Ge3 O8 Sn1 (No. 148) by AM05 (remark: doubtful: the cell and its end members may not have kept one structure) => energy relative to the composition-weighted average of SnO$_2$ and GeO$_2$ in their Pa-3 forms -9.846 meV per atom